First-principles data

PBEsol gives the [0001] step on the (10-10) surface of elemental ruthenium [P6_3/mmc] (unreconstructed, terrace ending in a close pair of planes, one layer high, from the vicinal (2-1-10) surface with terraces 4.0 Å wide, lowest-energy edge termination in PBEsol, whose least coordinated atom is Ru with 7 neighbours) (remark: the same calculation in r2SCAN+rVV10 missed its lab check) a formation energy per step-edge period of 1146 meV and an E_step per unit length of 270.5 meV/Å.
transition-state theory on r2SCAN+rVV10 gives the reaction HfCp2Me2 → Hf(C5H5)2Me* + Me* (HfCp2Me2 = bis(cyclopentadienyl)dimethylhafnium) at a full inhibitor layer of 3-hexyne (bound by hexyne → C6H9* + ½ H2; 3.4 per nm²), less one molecule per cell, on bare W(110) (1.48 nm² cell, gas at 10 Pa) (remark: not checked against measurements; from a constrained structure, not a true saddle; other bonds change too; with estimated vibrations) a log k_b (base 10, backward reaction, s⁻¹) at 250 °C of -1.2.
HISS predicts that O-vacancy defect in an a-Ga-Zn-O film composition of Ga:Zn = 5:1 (atomic) (174-atom sample no. 4) (remark: a learned potential made the glass; not checked against measurements) has a migration energy for long-range transport measured from the global-minimum site, charge state +2 of 1.46 eV.
LAK on r2SCAN geometries gives an H atom (neighbours In at 1.77 Å (which has 5 O), In at 2.10 Å (5 O); nearest O at 2.48 and 2.65 Å) at an O vacancy holding one H (charge -1; as H on metal; the missing O was bonded to 4 In; nearest metals In at 2.0 Å, In at 2.1 Å, In at 2.2 Å, In at 2.8 Å and Ga at 3.3 Å) in amorphous In-Ga oxide (In:Ga = 1:2) (remark: such values missed their lab check, which had only other elements; a learned potential made the glass; metals trap two of the electrons, and in HSE06 such forms are almost never as stable as charge +1) a C_Q(²H) of 0.057 MHz and an electric-field-gradient (EFG) asymmetry η of 0.41.
rev-vdW-DF2 gives C in place of one Si atom 3.3 Å below the Ni/Si-terminated NiSi(010) surface (axes b < a < c) (remark: this method missed its lab check on pure metals) a substitutional defect formation energy (μ_C from gaseous CH4 minus 2 H2, μ_Si from bulk solid Si) of 4.13 eV and a segregation energy E_seg with respect to the same type of site at a depth of 5.0 Å (negative if this site is favoured) of 0.02 eV.
PBEsol + non-self-consistent spin-orbit coupling on rescaled r2SCAN geometries gives an unsupported (110) film with a thickness of 0.63 nm, made of rhodium aluminide [Pm-3m] (3 atomic layers, 300 K, current along [1-10]) (remark: not checked against measurements) a ballistic conductance per unit width G/W of 5.03 G₀/nm, a ballistic conductance per unit area of 0.618 ×10¹⁵ S/m², a Sharvin conductance per unit area relative to the bulk value of 1.47 and a relative conductivity σ/σ_bulk (constant-τ approximation, same τ for both) of 1.06.
PBEsol predicts that Nb on Al's site in a stack of amorphous Al2O3 between Mo(110) electrodes with 6.2 more O per nm² (2.1 Å from the electrode's outer plane at interface 1, at a site bonded to 5 O, 8.9×10¹³ per cm²) (remark: one site in one model) has an electron transfer to the electrode from the defect (QTAIM/Bader), number of electrons of 0.26 and a Q_Bader(Nb) of 1.95 e.
PBE0-D3(BJ)//ωB97X-D3(BJ) predicts that the polar dissociation of an isolated CH3CHF molecule to C2H3F⁺ and H⁻ by electron impact (parent molecule: 1-fluoroethyl radical) (remark: not checked against measurements) has a thermochemical onset at 0 K of 11.12 eV.
r2SCAN + T-matrix and Boltzmann transport gives a hafnium-for-carbon substitution in 3C-carborundum [F-43m] (neutral, Hf relaxed off the site, like an interstitial beside a vacancy, 1e20 defects/cm³, 300 K, relaxation-time approximation) (remark: this method missed its lab check; may not be converged in the phonon mesh) a frequency up to which the spectral thermal conductivity integrates to 50% of κ_lat of 1.9 THz and a Λ_ph at 50% cumulative κ_ph of 610 nm.
rev-vdW-DF2 gives an interstitial N atom beneath the tetragonal MoSi2(112) surface with Si termination (the most weakly bound atom of an adsorbed layer of 4.8 N atoms/nm² (4 per cell), with the others left on the surface, most stable site up to 2.15 Å deep) a N z-coordinate relative to the top atoms of the clean slab (positive towards vacuum) of -1.11 Å, a shortest N–Si distance of 1.72 Å, a d(N–N) to the nearest other atom of the adlayer of 2.60 Å and a Bader charge of the nitrogen atom of -1.98 e.
harmonic transition-state theory on optB88-vdW//rev-vdW-DF2 predicts that the reaction IrF6* → IrF5* + F* on Ir(111) precovered with 11.6 Al per nm² (1.03 nm² cell) (remark: the same calculation in rev-vdW-DF2 missed its lab check on clean surfaces' barriers; the surface itself rearranges; the search may have missed a lower arrangement of the layer; no saddle was found on the path; may be too fast, as any rise to the separated fragments isn't counted; further bonds break past the saddle) has a log10 of the reaction probability per incident gas molecule at 300 °C of 0.0.
ωB97X-D3(BJ) predicts that gaseous SiF2(OMe)⁻ (singlet, anion of: difluoro(methoxo)silicon) has a distance between the central Si atom and a coordinating F atom of 1.691 Å, a Si–O distance of 1.718 Å, a F-Si-F bond angle of 95 deg and a F–Si–O angle of 98 deg.
r2SCAN+rVV10 gives wz-ZnO:Li,In with 4.17% Li and 4.17% In as percentages of all cation sites (stress-free, one quasi-random Zn44Li2In2O48 cell) (remark: this method missed its lab check) an ordinary component of the high-frequency dielectric tensor, E ⊥ c of 4.40 and an ε∞ (E ∥ c) of 4.46.
r2SCAN+rVV10//rev-vdW-DF2 predicts that the reaction SiHN(C(CH3)(NCH3))(CH3)* → SiN(C(CH3)(NCH3))(CH3)* + H* on Sc/Si-terminated ScSi(010) (axes c < a < b) (remark: not checked against measurements; the program warned about an electronic state) has an energy change of the surface reaction, each species adsorbed on its own of -0.21 eV.
harmonic transition-state theory on optB88-vdW//rev-vdW-DF2 gives the surface reaction NH* → H* + N* on the Si-terminated MnP-type RhSi(011) surface (axes b < a < c) (remark: the same calculation in rev-vdW-DF2 missed its lab check on barriers) a log10 of the forward rate constant in s⁻¹ at 200 °C of -3.3, a log10 of the forward rate constant in s⁻¹ at 300 °C of -0.4, a log10 of the forward rate constant in s⁻¹ at 400 °C of 1.6 and a log10 k_b (s⁻¹ per site, unit coverages) at 300 °C of 3.4.
r2SCAN+rVV10//rev-vdW-DF2 gives SiHI3 adsorbed on Ru/Si-terminated CsCl-type RuSi(110) (remark: the same calculation in rev-vdW-DF2 missed its lab check) a ΔE_ads (negative for stable adsorption) of -1.25 eV and a ΔE_f (vs. HI(g), SiH4(g), H2(g)) of -3.35 eV.